Computed values

- 4H-SiC, nearest-neighbor O_C–Ti_Si pair, 4H polytype, charge state -1, point group Cs: HSE06 at r2SCAN's lattice mean O–Si distance (defect O to 2 Si neighbours) 1.686 Å